DFT results

transition-state theory on ωB97M-V//r²SCAN+rVV10 run on a-Al₂O₃ with an OH site density of 7.2 sites/nm², reaction C8H11O2Si* + H* → C6H6 + C2H6O2Si* at a full inhibitor layer of trimethoxy(phenyl)silane (bound by SiPh(OMe)3 + H* → SiC8H11O2* + CH4O; 1.8 per nm²), surface cell area 1.11 nm² (remark: r2SCAN+rVV10 missed its lab check on layers' densities and losses; one patch of a glass that a learned potential made; the slab has a lower form; with estimated vibrations) finished: log10 of the first-order rate constant of the forward reaction in s⁻¹ at 250 °C = -1.2